Calculated properties

Compound & Symmetry & Theory & Volume per atom [Å³ per atom] \\
\hline
Zn₈In₇BP₈S₈ & R3m & B3LYP & 22.9 \\
YZrFe₄ & F4̄3m & r²SCAN & 15.8 \\
Li3Al2CrO6 & C2/m & r²SCAN & 8.3 \\
ordered Ta₁.₅Nb₀.₅Se & P4mm & vdW-DF-cx & 18.4 \\
CeMoN₂ & Pnma & r²SCAN & 12.6 \\
In7CrV8O32 & C2/m & HSE & 13.3 \\
ThCoGa & P6̄2m & r²SCAN & 18.5 \\
Ba3PdCd3 & Imm2 & GGA-PBEsol & 33.7 \\